Simulation summary

| Compound | System | Functional | Remark | Isotropic ¹³C hyperfine coupling a [MHz] | Axial ¹³C hyperfine coupling b (A∥ = a + 2b) [MHz] |
|---|---|---|---|---|---|
| 4H-SiC | chromium incorporated on the silicon sublattice (Cr$_{Si}$), 4H polytype, charge +1, spin 1/2, on the hexagonal site of Si, about C1 symmetry, nucleus: C with 1 Cr at 1.89 Å and 3 Si at 1.90 to 1.92 Å, 1.89 Å from the atom with the most spin, mean of 3 alike | r2SCAN on HSE06 geometries | in a test radical the isotropic part was over 25% off the all-electron value | -23.6 | 2.01 |